* Ni4GeSi(100) slab (space group Pmn21), 7.5 Å slab: PBEsol specific surface energy 2.00 J m-2
* Cd2MgS3 (space group P3m1), (11-20) surface, 6.1 Å film: optB86b-vdW (remark: doubtful: it includes the strain energy of another functional's geometry) specific surface energy 0.63 J m-2
* AgCo(11-20) slab (space group R-3m), 5.4 Å slab: WC (remark: doubtful: it includes the strain energy of another functional's geometry) specific surface energy 1.64 J m-2
* palladium ditelluride(001) slab (space group Pa-3), 6.8 Å slab: MACE-MPA-0 (machine-learned potential) specific surface energy 0.18 J m-2
* Ga3In2As5(11-20) slab (space group R3m), 8.2 Å slab: PBE (remark: doubtful: it includes the strain energy of another functional's geometry) specific surface energy 0.44 J m-2
* Pt2GeSi (space group Pmn21), (100) surface, 7.3 Å film: PET-OMat-S (machine-learned potential) specific surface energy 1.18 J m-2
* beta-Si3N4 (space group P63/m), (0001) surface, 4.4 Å film: PBE+D3 specific surface energy 3.07 J m-2; vs experiment: Si3N4 (phase not stated): mean surface energy = 1.8 J/m² (powder, clean, not oxidised)
* scandium aluminate(11-20) slab (space group R-3), 10.0 Å slab: rigid-ion Morse (force field) specific surface energy 2.07 J m-2
* L10 NiFe(110) slab (space group P4/mmm), 3.5 Å slab: AM05 (remark: doubtful: it includes the strain energy of another functional's geometry) specific surface energy 3.09 J m-2
* zirconium titanate(100) slab (space group Pmma), 9.7 Å slab: PBEsol specific surface energy 0.86 J m-2
* NiAl (space group P213), (001) surface, 9.3 Å film: PET-OMat-S (machine-learned potential) specific surface energy 1.86 J m-2
* HfCu2P2(0001) slab (space group P-3m1), 12.1 Å slab: PBEsol specific surface energy 0.77 J m-2
* θ-alumina(100) slab (space group C2/m), 22.9 Å slab: rigid-ion Morse (force field) specific surface energy 1.73 J m-2; vs experiment: Al2O3 (phase not stated): mean surface energy = 0.905 J/m² (polycrystal)
* CdNa(010) slab (space group Pmmn), 5.2 Å slab: PET-OMAD-S (machine-learned potential) specific surface energy 0.32 J m-2
* Nb2CN (space group R-3m), (11-20) surface, 4.7 Å film: PBEsol (remark: doubtful: it includes the strain energy of another functional's geometry) specific surface energy 3.11 J m-2
* NiPtSi2(100) slab (space group Pmn21), 3.5 Å slab: MACE-MPA-0 (machine-learned potential) (remark: doubtful) specific surface energy 1.34 J m-2